Calculated properties

| Crystal | Symmetry | Method | Result |
|---|---|---|---|
| Ti4Co3 | R-3 | DFT (r2SCAN) | shear modulus G 74.1 GPa; Young's modulus of elasticity 188 GPa; transverse contraction ratio 0.27; calculated density 6.30 g/cm^3; K 136 GPa; A^U 0.02 |
| PmNdLi₂Se₄ | P2/m | DFT (r2SCAN) | Li–Se nearest-neighbor distance 2.88 Å; Pm–Se nearest-neighbor distance 2.94 Å; Nd–Se nearest-neighbor distance 2.95 Å |